Simulation summary

When As on Si's site in MnP-type NiSi (space group Pnma) is calculated with RPBE (remark: not checked against measurements), the lowest eigenvalue of the elastic dipole tensor (positive for lattice expansion) is 3.2 eV, the intermediate eigenvalue of the elastic dipole tensor (positive for lattice expansion) is 4.3 eV and the elastic dipole tensor, max. principal value (> 0 for expansion) is 4.7 eV.

We ran r2SCAN on an In atom (bonded to 5 O; to 6 O without the defect; 2.38 Å from the defect) at an O vacancy (charge +2; the missing O was bonded to 2 In, 1 Ga and 1 Zn; nearest metals Ga at 1.7 Å, Zn at 2.1 Å, In at 2.4 Å, In at 2.5 Å and In at 3.5 Å) in non-crystalline In–Ga–Zn oxide with [In]:[Ga]:[Zn] = 2:3:1 (remark: such values missed their lab check, which had only other elements; a learned potential made the glass; includes a lasting rearrangement of the glass) and found that its C_Q(¹¹⁵In) is -303 MHz and its quadrupole asymmetry parameter η is 0.66.

When a free pair of neutral sodium and rhodium atoms (lowest electronic state found, relative to the separated-atom limit) is calculated with scalar-relativistic Hartree-Fock (remark: not checked against measurements), the interaction energy ΔE_int at 1.1 Å is 54.74 eV, the interaction energy ΔE_int at 1.2 Å is 35.40 eV, the interaction energy ΔE_int at 1.3 Å is 23.31 eV, the interaction energy ΔE_int at 1.4 Å is 15.88 eV, the interaction energy ΔE_int at 1.5 Å is 10.88 eV and the interaction energy ΔE_int at 1.6 Å is 7.392 eV.

We ran LAK on r2SCAN geometries on 3C-SiC (F-43m) containing 3.0×10²¹ cm⁻³ of substitutional P_Si (6.25% of the Si sublattice) (without spin-orbit coupling, periodic arrangement of neutral dopant atoms, undoped bulk r2SCAN cell dimensions) (remark: the same calculation in HSE06 missed its lab check) and found that its optical effective mass of the undoped host in the rigid-band approximation at the same electron concentration is 0.419 m_0 and its rigid-band unscreened plasma energy of the pristine host at equal electron density is 3.15 eV.

When near-interfacial V_O defect with one Cl atom added, a-SiO2 on a-InGaZnO4, model #2 (0.5 Å deep in a-InGaZnO4, measured from interface 1) is calculated with HISS (remark: one site in one model; shallow levels aren't counted; includes a wider rearrangement of the stack), the stable charge state q for any E_F in the a-InGaZnO4 gap is 1 e.

We ran ωB97M-V//ωB97X-D3(BJ) on the gas-phase fragmentation [Zn(SiH3)2]⁺ → [Zn(SiH3)]⁺ + SiH3 (remark: not checked against measurements) and found that its dissociation energy at 0 K is 1.36 eV.

When a Zr atom (in C9H24N3Zr; bonded to 3 N, and to 2 O of the surface) of the adsorbed product of the step O-H* + Zr(NEtMe)4 → O-Zr(NEtMe)3* + HNEtMe on hydroxylated (-111) face of monoclinic-phase ZrO2 bearing 4.5 bridging OH groups per square nanometer (coverage 0.75 × 10¹⁴ cm⁻²) is calculated with HSE06 ΔSCF on r2SCAN+rVV10 geometries (remark: not checked against measurements; the product may have lower forms; less sure for a transition metal in a compound), the core-level Zr 3d5/2 binding-energy shift (relative to Zr bonded to 4 N in gaseous Zr(NEtMe)4) is 0.12 eV.

We ran r2SCAN+rVV10 on an α-In2Se3-type monolayer of In2Se3 (at +1% biaxial strain, uniform polarization reversal at fixed lattice, starting with the fourfold metal below and sixfold above, s is the path length over all atoms) (remark: not checked against measurements) and found that its height of the middle anion above the metals' mean at s = 0.27 Å is 0.41 Å, its height of the middle anion above the metals' mean at s = 0.55 Å is 0.40 Å, its height of the middle anion above the metals' mean at s = 0.83 Å is 0.36 Å, its height of the middle anion above the metals' mean at s = 1.05 Å is 0.33 Å, its height of the middle anion above the metals' mean at s = 1.31 Å is 0.28 Å and its height of the middle anion above the metals' mean at s = 1.58 Å is 0.23 Å.

When an isolated pair of neutral Cr and As atoms (lowest electronic state found, spin-unrestricted) is calculated with scalar-relativistic Hartree-Fock (remark: unlike r2SCAN's), the net unpaired electron count at an internuclear distance of 1 Å is 5, the net unpaired electron count at an internuclear distance of 1.1 Å is 5, the net unpaired electron count at an internuclear distance of 1.4 Å is 5 and the net unpaired electron count at an internuclear distance of 1.5 Å is 5.

We ran TASK on an O vacancy with added N near the interface of amorphous Al2O3 on amorphous SiO2 (1.2 Å into the amorphous Al2O3 from interface 1) (remark: one site in one model; one charge is only metastable; the glass itself may hold the carrier; includes a wider rearrangement of the stack; the same calculation in HSE06 missed its lab check) and found that its ε(+3/+2) − E_VBM, a-Al2O3 is -0.73 eV.

We ran HSE06 on r2SCAN geometries on an In atom (bonded to 5 O; 3.32 Å from the defect) at interstitial H (charge +1; as a hydroxyl; nearest metals In at 2.7 Å, Ga at 2.7 Å, In at 2.7 Å, In at 2.8 Å and In at 2.9 Å) in non-crystalline In–Ga–Zn oxide with [In]:[Ga]:[Zn] = 4:1:1 (remark: such values missed their lab check, which had only other elements; a learned potential made the glass) and found that its C_Q(¹¹⁵In) is -349 MHz.

When the reactant complex of the gas-phase ligand exchange IrF6 + Al(CH3)2Cl → IrClF5 + Al(CH3)2F (quartet) is calculated with r2SCAN-D4//ωB97X-D3(BJ) (remark: not checked against measurements; strong spin-orbit coupling is left out), the relative enthalpy at 298 K (vs. separated reactants) is -137.4 kJ mol⁻¹.

We ran r2SCAN-D4/SMD//B3LYP-D4 on the aqueous cleavage of the Sn-O bond of Sn(OH)3-OSn(OH)3 (a cluster model of SnO2) by H2SO4 (3 further explicit waters, etchant at 1 mol/L, its parts already together, a path on which the metal first binds the new group) (remark: this method missed its lab check; in ωB97M-V/SMD it lies below a neighboring minimum, so is no barrier from that side; includes the metal's uptake of water; the metal may hold too few waters; forms with a further bridge, which can be much lower, were left out) and found that its Gibbs free energy change from the isolated reactants to the second transition state (hydrogen transfer) at 25 °C is -109.8 kJ mol⁻¹.

We ran r2SCAN+rVV10 on the reaction Si-N + NH3 → Si-NH2 + H-N of one molecule with one Si-N bond in amorphous hydrogenated silicon carbonitride (a-SiCN:H) containing 21 at.% hydrogen (Si46N32C26H28 model) (at one 1.73 Å bond picked as typical, with the attacked Si bonded to 1 H, 2 N and 1 C, and the leaving N to 3 Si at angles of 123° and 126° to the bond, with the molecule beside it, before it reacts) (remark: the glass is a bond-switching model; other bonds change too) and found that its net charge on the attacked Si by Bader partitioning is 2.91 e, its leaving N Bader charge is -2.33 e, its AIM charge on the nitrogen atom from the reactant molecule is -1.51 e and its Bader effective charge of the H atom that undergoes transfer is 0.48 e.

We ran ωB97M-V/C-PCM//B3LYP-D4 on the aqueous cleavage of the Si-O bond of SiH-O at a corner of the cage Si4O6, whose other corners bear H (a cluster model of hydrogen silsesquioxane) by acid hydrolysis with H3O⁺ (3 additional explicit water molecules, 1 M etchant, associative mechanism) (remark: this method missed its lab check; the change with temperature is unreliable; probably too high, as the hydronium must stay beside the bond) and found that its common logarithm of the transition-state theory (TST) rate per bond per second in 1 molar etchant at 80 °C is 0.5 and its common logarithm of the transition-state theory (TST) rate per bond per second in 1 molar etchant at 160 °C is 1.0.

When H_{i} in diamond cubic elemental silicon (space group Fd-3m, #227) (total magnetic moment 0 μB for q = +1 and 1 μB for q = 0) is calculated with r2SCAN (remark: one charge is never the lowest (negative U)), the configuration-coordinate difference ΔQ between the q = +1 and q = 0 equilibrium geometries is 0.49 amu^½ Å and the largest single-atom relaxation between charge states +1 and 0 is 0.04 Å.